Computed values

Calculations on an O atom (bonded to 2 In and 2 Zn at 1.98 to 2.18 Å) in non-crystalline InGaZnO₄ formed by cooling at 270 kelvin per picosecond (defect-free, melt-quenched sample 7) with LAK on r2SCAN geometries (remark: such values missed their lab check; a learned potential made the glass) yield a ¹⁷O quadrupole coupling constant (C_Q) of 1.85 MHz.